When Nb7BaO9 (space group P4/mmm) is calculated with DFT-r2SCAN, the net magnetization is 0.0 Bohr magnetons per atom.
When Hf7ZrC16N32 (space group C2) is calculated with r2SCANh, the net magnetization is 0.0 Bohr magnetons per atom.
When Sn7Be8NbAs16 (space group I-4) is calculated with r2SCANh, the net magnetization is 0.0 Bohr magnetons per atom.
When AlIr3Sc2 (space group Cmmm) is calculated with DFT-r2SCAN, the net magnetization is 0.0 Bohr magnetons per atom.
We ran HSE06+D3 on Mg4Te3Se (space group P-4m2) and found that its net magnetization is 0.0 Bohr magnetons per atom.
We ran DFT-r2SCAN on Cu7NaP16 (space group P1) and found that its net magnetization is 0.0 Bohr magnetons per atom.
When Tl4Ho5 (space group P6_3/mcm) is calculated with DFT-PBEsol (remark: 4f moments left out), the net magnetization is 0.0 Bohr magnetons per atom.
We ran DFT-r2SCAN on farringtonite Mg3(PO4)2 (space group P21/c) and found that its net magnetization is 0.0 Bohr magnetons per atom.